F7GaRbSc (space group Amm2) / GW (G0W0 from r²SCAN) / median photon energy of the optical transitions 17.86 eV